DFT results

HSE06 run on LiNaAl2Se4 in I-42m finished: formation energy per atom = -1.16 eV/atom